DFT (LDA) gives a (11-20)-oriented surface of RbLiO [P63/mmc] (6.8-Å-thick slab) a mean distance to the nearest neighbour of 2.026 Å, a distance between the film's outermost nuclei of 8.560 Å and a shortest distance between two atoms of 1.717 Å.